Q: What does PBEsol give for Y4SnC2Bi in P-6m2 (remark: without LO-TO splitting)?
A: The highest Γ-point phonon frequency is 485 1/cm.